Calculations on monoclinic Sc2AlN3 (C2/c) with PBEsol yield a bulk modulus B of 221 GPa.
Calculations on monoclinic ordered Sb2S0.5SeTe1.5 (Cm) with PET-MAD-S 1.6+D3(BJ) (machine-learned potential) yield a bulk modulus B of 29 GPa.
With MACE-MPA-0 (machine-learned potential), we obtain for Zn4Hg4S4Te3Se (P3m1) a bulk modulus B of 46 GPa.
Calculations on zinc-blende InP (F-43m) with r2SCAN yield a bulk modulus B of 68 GPa. In the lab, InP (F-43m) shows a bulk modulus of 71.1 GPa (zincblende, 300 K, derived from measured elastic constants, ultrasonic wave velocity).
Calculations on tetragonal ordered AlAs0.5P0.5 (P-4m2) with PBE yield a bulk modulus B of 75 GPa.
With PBE, we obtain for rhombohedral Cu3NbSeS3 (R3m) a bulk modulus B of 38 GPa.
With GFN1-xTB (tight binding), we obtain for monoclinic Co2PtNi3Si6 (Pm) a bulk modulus B of 120 GPa.
With PBEsol, we obtain for orthorhombic In5AlAs2P4 (Pmm2) a bulk modulus B of 66 GPa.
With MACE-MPA-0 (machine-learned potential), we obtain for monoclinic ordered W0.25Mo0.75 (C2/m) a bulk modulus B of 325 GPa.
With PET-OMat-S (machine-learned potential), we obtain for triclinic La2Pt3AuSn3Si (P1) a bulk modulus B of 94 GPa.
With PBEsol, we obtain for tetragonal ordered SrSe0.5S0.5 (P4/mmm) a bulk modulus B of 49 GPa.
Calculations on rhombohedral Bi7SbTe12 (R3m) with PET-OMat-S+D3(BJ) (machine-learned potential) yield a bulk modulus B of 39 GPa.
With PET-MAD-S 1.6+D3(BJ) (machine-learned potential), we obtain for tetragonal YLuV2O8 (I-4m2) a bulk modulus B of 136 GPa.
Calculations on orthorhombic ordered Ge0.3Si0.7 (Imm2) with PBE yield a bulk modulus B of 80 GPa.
Calculations on tetragonal LaSi2TaO8 (I-4m2) with MACE-MPA-0 (machine-learned potential) yield a bulk modulus B of 179 GPa.
With r²SCAN+D3(BJ), we obtain for monoclinic ordered GaTe0.75S0.25 (Cm) a bulk modulus B of 26 GPa.